Calculated properties

* Sr<sub>3</sub>CaN<sub>2</sub>H<sub>2</sub> [#166]: r2SCAN Hill shear modulus 36.36 GPa, aggregate Young's modulus Y (VRH) 87.50 GPa, excess enthalpy over a mechanical mixture of Fd-3m Sr<sub>2</sub>NH and Fd-3m Ca<sub>2</sub>NH 14.05 meV atom⁻¹, Poisson's ratio ν<sub>H</sub> in the Hill approximation 0.203, polycrystalline longitudinal elastic wave velocity v<sub>l</sub> 5.164 km s⁻¹, transverse elastic wave velocity in the polycrystal 3.151 km s⁻¹
* Mn2Te3 [P63/mcm]: MACE-MPA-0 (machine-learned potential) Hill shear modulus 23.44 GPa, aggregate Young's modulus Y (VRH) 58.04 GPa, stiffness matrix element C11 67.95 GPa, stiffness matrix element C12 19.99 GPa, stiffness matrix element C13 25.20 GPa, stiffness matrix element C33 56.16 GPa
* IrRh<sub>2</sub>Al<sub>3</sub> [#123]: PET-MAD-S 1.6 (machine-learned potential) Hill shear modulus 110.2 GPa, aggregate Young's modulus Y (VRH) 274.9 GPa, stiffness matrix element C11 313.5 GPa, stiffness matrix element C12 115.1 GPa, stiffness matrix element C13 116.6 GPa, stiffness matrix element C33 305.3 GPa
* Nb4Rh4As3P [Pm]: PET-MAD-S 1.6 (machine-learned potential) Hill shear modulus 65.41 GPa, aggregate Young's modulus Y (VRH) 177.4 GPa, maximum zone-centre vibrational frequency of the computational cell 388.5 cm⁻¹, excess enthalpy over a mechanical mixture of Pnma NbRhP and Pnma NbRhAs -3.520 meV atom⁻¹, Poisson's ratio ν<sub>H</sub> in the Hill approximation 0.357, polycrystalline longitudinal elastic wave velocity v<sub>l</sub> 5.557 km s⁻¹
* MgTaIr<sub>2</sub> [#123]: PET-OMAD-S (machine-learned potential) Hill shear modulus 85.38 GPa, aggregate Young's modulus Y (VRH) 219.9 GPa, stiffness matrix element C11 295.5 GPa, stiffness matrix element C12 114.3 GPa, stiffness matrix element C13 132.8 GPa, stiffness matrix element C33 214.2 GPa
* Zn<sub>2</sub>In<sub>3</sub> [#127]: PET-OMat-S (machine-learned potential) Hill shear modulus 1.94 GPa, aggregate Young's modulus Y (VRH) 5.71 GPa, stiffness matrix element C11 46.58 GPa, stiffness matrix element C12 37.39 GPa, stiffness matrix element C13 28.92 GPa, stiffness matrix element C33 37.31 GPa
* FePt<sub>3</sub>Au<sub>2</sub> [#12]: EAM (force field) Hill shear modulus 50.44 GPa, aggregate Young's modulus Y (VRH) 141.1 GPa, maximum zone-centre vibrational frequency of the computational cell 202.4 cm⁻¹, excess enthalpy over a mechanical mixture of C2/m FePt<sub>5</sub> and C2/m FeAu<sub>5</sub> 174.7 meV atom⁻¹, Poisson's ratio ν<sub>H</sub> in the Hill approximation 0.399, polycrystalline longitudinal elastic wave velocity v<sub>l</sub> 3.940 km s⁻¹
* HgTlInPbBr<sub>4</sub> [#8]: SevenNet-l3i5 (machine-learned potential) (remark: doubtful: it relaxed to a cell whose proportions differ from the given one's by over 8%) Hill shear modulus 3.00 GPa, aggregate Young's modulus Y (VRH) 6.75 GPa, maximum zone-centre vibrational frequency of the computational cell 111.4 cm⁻¹, excess enthalpy over a mechanical mixture of C2/m HgTl<sub>2</sub>PbBr<sub>4</sub> and C2/m HgIn<sub>2</sub>PbBr<sub>4</sub> 0.036 meV atom⁻¹, Poisson's ratio ν<sub>H</sub> in the Hill approximation 0.123, polycrystalline longitudinal elastic wave velocity v<sub>l</sub> 1.127 km s⁻¹
* IrCo5Ni [I4mm]: MACE-MPA-0 (machine-learned potential) Hill shear modulus 107.9 GPa, aggregate Young's modulus Y (VRH) 277.5 GPa, stiffness matrix element C11 378.2 GPa, stiffness matrix element C12 104.6 GPa, stiffness matrix element C13 174.3 GPa, stiffness matrix element C33 281.7 GPa
* Si2Ge [P43212]: GFN1-xTB (tight binding) Hill shear modulus 38.54 GPa, aggregate Young's modulus Y (VRH) 95.27 GPa, stiffness matrix element C11 146.3 GPa, stiffness matrix element C12 30.80 GPa, stiffness matrix element C13 32.73 GPa, stiffness matrix element C33 78.00 GPa
* LaFe<sub>2</sub>Si [#166]: PET-OMat-S (machine-learned potential) Hill shear modulus 39.14 GPa, aggregate Young's modulus Y (VRH) 102.9 GPa, stiffness matrix element C11 200.7 GPa, stiffness matrix element C12 77.92 GPa, stiffness matrix element C13 40.81 GPa, stiffness matrix element C33 137.2 GPa
* Rh<sub>5</sub>Ni [#123]: SevenNet-l3i5 (machine-learned potential) Hill shear modulus 93.22 GPa, aggregate Young's modulus Y (VRH) 248.3 GPa, stiffness matrix element C11 409.5 GPa, stiffness matrix element C12 129.6 GPa, stiffness matrix element C13 210.5 GPa, stiffness matrix element C33 297.5 GPa
* Mn<sub>2</sub>Co<sub>5</sub>RhAl<sub>8</sub> [#139]: MACE-MPA-0 (machine-learned potential) Hill shear modulus 91.83 GPa, aggregate Young's modulus Y (VRH) 229.0 GPa, maximum zone-centre vibrational frequency of the computational cell 352.8 cm⁻¹, excess enthalpy over a mechanical mixture of P4/mmm MnCo<sub>3</sub>Al<sub>4</sub> and P4/mmm MnRh<sub>3</sub>Al<sub>4</sub> 14.42 meV atom⁻¹, Poisson's ratio ν<sub>H</sub> in the Hill approximation 0.247, polycrystalline longitudinal elastic wave velocity v<sub>l</sub> 6.674 km s⁻¹
* RhPt<sub>4</sub> [#166]: PET-OMAD-S (machine-learned potential) Hill shear modulus 70.13 GPa, aggregate Young's modulus Y (VRH) 193.6 GPa, stiffness matrix element C11 385.4 GPa, stiffness matrix element C12 222.1 GPa, stiffness matrix element C13 202.8 GPa, stiffness matrix element C33 392.1 GPa
* Ca<sub>3</sub>IrO<sub>6</sub> [#148]: MACE-MPA-0 (machine-learned potential) Hill shear modulus 37.02 GPa, aggregate Young's modulus Y (VRH) 98.21 GPa, stiffness matrix element C11 153.2 GPa, stiffness matrix element C12 64.44 GPa, stiffness matrix element C13 71.14 GPa, stiffness matrix element C33 129.7 GPa
* PdNiGe<sub>2</sub> [#11]: MACE-MPA-0 (machine-learned potential) Hill shear modulus 42.31 GPa, aggregate Young's modulus Y (VRH) 113.0 GPa, Poisson's ratio ν<sub>H</sub> in the Hill approximation 0.335, polycrystalline longitudinal elastic wave velocity v<sub>l</sub> 4.477 km s⁻¹, transverse elastic wave velocity in the polycrystal 2.230 km s⁻¹, Debye temperature from elastic constants 301.1 K